clean Rh(111) surface, surface Rh atom (bonded to 9 Rh, and to Ru of the adsorbate; level with the adsorbate-free surface's top heavy atom; one of 3 alike) beside the adsorbed product of the step RuCp2 → Ru(C5H5)* + C5H5*, θ = 1.01 nm⁻²; PBEsol ΔSCF on r2SCAN+rVV10 geometries (remark: its lab check passed, but had no case like this; the product may have lower forms); Rh 3d5/2 core-level binding energy relative to E_F (calibrated against one experimental peak) 307.05 eV; Rh 3d5/2 chemical shift referenced to the substrate's own Rh 3d5/2 line -0.17 eV